First-principles data

Q: What does r²SCAN give for SrIr2B2 (Fddd)?
A: The mean phonon frequency (Sr) is 132 cm-1, the mean phonon frequency (Ir) is 149 cm-1 and the mean phonon frequency (B) is 530 cm-1.

Q: What does r²SCAN give for LaMnOSe2 (C2/m)?
A: The mean phonon frequency (La) is 117 cm-1, the mean phonon frequency (Mn) is 190 cm-1, the mean phonon frequency (O) is 343 cm-1 and the mean phonon frequency (Se) is 127 cm-1.

Q: What does r²SCAN give for laurionite-type Pb(OH)I?
A: The mean phonon frequency (Pb) is 63 cm-1, the mean phonon frequency (O) is 347 cm-1, the mean phonon frequency (H) is 1588 cm-1 and the mean phonon frequency (I) is 62 cm-1.

Task: estimate the r²SCAN+U result for BaSr2Mn2Si4O14 (C2).
Answer: mean phonon frequency (Ba) 102 cm-1, mean phonon frequency (Sr) 140 cm-1, mean phonon frequency (Mn) 277 cm-1, mean phonon frequency (Si) 581 cm-1 and mean phonon frequency (O) 485 cm-1

Task: estimate the r²SCAN+U result for Ag2CrF5 (Immm).
Answer: mean phonon frequency 241 cm-1, Debye temperature of the mean phonon frequency 462 K, widest phonon gap 0 cm-1, zero point energy 44.8 meV/atom and isochoric specific heat at 298 K 0.477 J/(g K)

Q: What does r²SCAN give for RbBe2PH2 (Cmcm)?
A: The mean phonon frequency (Rb) is 71 cm-1, the mean phonon frequency (Be) is 511 cm-1, the mean phonon frequency (P) is 267 cm-1 and the mean phonon frequency (H) is 1105 cm-1.

Q: What does r²SCAN give for forsterite (Mg2SiO4)?
A: The mean phonon frequency (Mg) is 325 cm-1, the mean phonon frequency (Si) is 596 cm-1 and the mean phonon frequency (O) is 508 cm-1.

Q: What does r²SCAN give for ZrSi64 (P-43m)?
A: The mean phonon frequency (Zr) is 202 cm-1 and the mean phonon frequency (Si) is 327 cm-1.

Q: What does r²SCAN give for NaMgCl3 (R-3)?
A: The mean phonon frequency (Na) is 155 cm-1, the mean phonon frequency (Mg) is 235 cm-1 and the mean phonon frequency (Cl) is 160 cm-1.

Q: What does r²SCAN give for YCuZnP2 (P3m1)?
A: The mean phonon frequency (Y) is 148 cm-1, the mean phonon frequency (Cu) is 116 cm-1, the mean phonon frequency (Zn) is 140 cm-1 and the mean phonon frequency (P) is 281 cm-1.

Q: What does r²SCAN give for Rb4K3Au3O2 (Immm)?
A: The mean phonon frequency (Rb) is 66 cm-1, the mean phonon frequency (K) is 100 cm-1, the mean phonon frequency (Au) is 33 cm-1 and the mean phonon frequency (O) is 246 cm-1.

Task: estimate the r²SCAN result for Al4TiO8 (C2/m).
Answer: mean phonon frequency (Al) 443 cm-1, mean phonon frequency (Ti) 316 cm-1 and mean phonon frequency (O) 511 cm-1

Q: What does r²SCAN+rVV10 give for Tl2MnGeTe4 (I-42m)?
A: The mean phonon frequency (Tl) is 38 cm-1, the mean phonon frequency (Mn) is 144 cm-1, the mean phonon frequency (Ge) is 174 cm-1 and the mean phonon frequency (Te) is 90 cm-1.

Q: What does r²SCAN+U give for SrVO3 (I4/mcm)?
A: The mean phonon frequency is 320 cm-1, the Debye temperature of the mean phonon frequency is 615 K, the widest phonon gap is 0 cm-1, the zero point energy is 59.6 meV/atom and the isochoric specific heat at 298 K is 0.536 J/(g K).

Task: estimate the r²SCAN+U result for NaFe2(HPO4)(PO4) (P-1).
Answer: mean phonon frequency (Na) 168 cm-1, mean phonon frequency (Fe) 196 cm-1, mean phonon frequency (H) 1612 cm-1, mean phonon frequency (P) 635 cm-1 and mean phonon frequency (O) 500 cm-1

Q: What does r²SCAN give for BaErCuS3 (Cmcm)?
A: The mean phonon frequency (Ba) is 85 cm-1, the mean phonon frequency (Er) is 107 cm-1, the mean phonon frequency (Cu) is 117 cm-1 and the mean phonon frequency (S) is 236 cm-1.

Task: estimate the r²SCAN result for In2SnSiP4 (Fmm2).
Answer: mean phonon frequency (In) 110 cm-1, mean phonon frequency (Sn) 100 cm-1, mean phonon frequency (Si) 340 cm-1 and mean phonon frequency (P) 275 cm-1

Q: What does r²SCAN+rVV10 give for ordered MgTe0.75S0.25 (Pmn2_1)?
A: The mean phonon frequency (Mg) is 233 cm-1, the mean phonon frequency (Te) is 94 cm-1 and the mean phonon frequency (S) is 228 cm-1.

Task: estimate the r²SCAN+rVV10 result for BaLaCuTe3 (P21/m).
Answer: mean phonon frequency (Ba) 81 cm-1, mean phonon frequency (La) 104 cm-1, mean phonon frequency (Cu) 89 cm-1 and mean phonon frequency (Te) 96 cm-1

Q: What does r²SCAN+U give for AgNi2TeO6 (P1)?
A: The mean phonon frequency (Ag) is 140 cm-1, the mean phonon frequency (Ni) is 213 cm-1, the mean phonon frequency (Te) is 242 cm-1 and the mean phonon frequency (O) is 437 cm-1.

Q: What does r²SCAN+rVV10 give for BeTe (R-3m)?
A: The mean phonon frequency (Be) is 404 cm-1 and the mean phonon frequency (Te) is 109 cm-1.

Q: What does r²SCAN+rVV10 give for 3R-NbSe2?
A: The mean phonon frequency (Nb) is 197 cm-1 and the mean phonon frequency (Se) is 167 cm-1.

Task: estimate the r²SCAN result for C36 ScFe2.
Answer: mean phonon frequency (Sc) 211 cm-1 and mean phonon frequency (Fe) 201 cm-1

Q: What does r²SCAN+rVV10 give for CdZnTeSe (R3m)?
A: The mean phonon frequency (Cd) is 99 cm-1, the mean phonon frequency (Zn) is 141 cm-1, the mean phonon frequency (Te) is 115 cm-1 and the mean phonon frequency (Se) is 152 cm-1.